Simulation summary

* YSc4Pt5 (space group P4/mmm): DFT (r2SCAN) Y 4d PDOS at EF (states/eV/Y atom) 0.45, Sc 3d PDOS at EF (states/eV/Sc atom) 0.44, Pt 5d PDOS at EF (states/eV/Pt atom) 0.18